Computed values

GFN1-xTB (tight binding) gives SiGe (space group P21) an enthalpy of mixing ΔH_mix with respect to pure P43212 germanium and P43212 silicon of -61.86 meV per atom.